EuAsO2Br (P21/m) was studied in r²SCAN shifted to the HSE06 gap, where its long-wavelength index of refraction equals 2.01, its ε_inf equals 4.03, its refractive index n (λ = 589 nm) equals 2.16, its long-wavelength refractive-index anisotropy equals 0.147, its optical birefringence at 589 nm equals 0.213 and its photon energy at which the direct absorption coefficient reaches 1 μm⁻¹ equals 2.45 eV.
Within r²SCAN+rVV10, As2 Cs2 Pb1 S6 (P-3m1) is found to have a mean Cs Bader volume of 36.3 Å^3, a mean Pb Bader volume of 19.7 Å^3, a mean As Bader volume of 21.8 Å^3 and a mean S Bader volume of 30.7 Å^3.
Within DFT-r2SCAN, Al1 B2 Co5 Mg2 (P4/mbm) is found to have a volume-normalized absorption cross section of a small nanosphere in water (400–700 nm) of 19 μm²/μm³ and a volume-normalized absorption cross section of a small nanosphere in water (700–1350 nm) of 6.8 μm²/μm³.
Within DFT-r2SCAN, Ca3 Mg4 Zn4 (Immm) is found to have a mean Ca Bader volume of 16.2 Å^3, a mean Mg Bader volume of 10.8 Å^3 and a mean Zn Bader volume of 42.0 Å^3.